Computed values

At the GFN1-xTB (tight binding) level, platinum shows an elastic constant C11 of 196.6 GPa, an elastic constant C12 of 192.0 GPa and an elastic constant C44 of -23.37 GPa. As measured, it has a C11 of 346.7 GPa (cubic, single crystal), a C12 of 251 GPa (fcc) and a C44 of 76.5 GPa (single crystal, 300 K).